DFT results

- Mg4Se3S (Pm-3m, cubic), sheared by +3.6% between the [001] and [110] axes: GW (G₀W₀@PBE) computed lowest direct bandgap 2.791 eV
- W2Ta2CN3 (Imm2, orthorhombic), under uniaxial strain of +1.2% in the [100] direction: r2SCAN meta-GGA volume 10.7 Å³/atom
- VCoS2Br2, 2D form, both in-plane lattice constants changed by +1.5%: HSEsol computed bandgap energy 0.00 eV
- cubic strontium hafnium oxide, +1.6% strain along [110], no Poisson relaxation: DFT (PBE) average nearest-neighbour interatomic distance 2.247 Å, distance from oxygen to the closest atom in its first coordination shell 2.069 Å, longest O–neighbour distance in the first coordination sphere 2.086 Å
- double perovskite AlSr2SbO6: PW91 average electron effective mass 0.28 mₑ
- In3AlGaAs5 (Cm), -0.5% uniaxial strain along [010]: PET-MAD-S 1.6 (machine-learned potential) volume 26.0 Å³/atom
- GeHf5N8 (R-3m, rhombohedral): DFT (PBEsol) volume 12.5 Å³/atom
- Pb3C2Ge (P3m1, trigonal), (0001) in-plane biaxial strain of -0.75%: DFT (PBE) strain component in the direction normal to (0001) 0.666 %
- GeSi3O8 (C2/m, monoclinic), (001) in-plane biaxial strain of -0.8%: DFT (PBEsol) energy difference ΔE with respect to the unstrained lattice 1.782 meV/atom, avg. in-plane stress (+ = tension) -4.008 GPa
- WMoCSi (P3m1), +2% biaxial strain in the (0001) plane, other dimensions held: DFT (PBE) computed bandgap energy 0.00 eV
- LiTaO3 (lithium metatantalate) (P4/mbm, tetragonal): GW (G₀W₀@PBEsol) computed bandgap energy 3.72 eV; vs lab value: LiTaO3 (R3c): band gap 4.7 eV
- CuF2 (P42/mnm), +2.4% biaxial strain in the (001) plane, other dimensions held: DFT (PBEsol) average nearest-neighbour interatomic distance 2.009 Å, distance from fluorine to the closest atom in its first coordination shell 2.009 Å, longest F–neighbour distance in the first coordination sphere 2.091 Å
- MoWS4 (Pm, monoclinic): optB88-vdW ΔEf -1.06 eV/atom
- Sc4Y3N7 (R-3m, rhombohedral), 43% unlike-species pairs, R-3m ordering: PET-MAD-S 1.6 (machine-learned potential) ΔEf -2.07 eV/atom
- Al2GaLa2As (Imm2, orthorhombic), (001) in-plane biaxial strain of +1.6%: DFT (PBEsol) computed bandgap energy 0.00 eV
- 1T-hafnium(IV) selenide, (0001) in-plane biaxial strain of -0.5%: vdW-DF2 (remark: without LO-TO splitting) top zone-centre optical mode 199 cm-1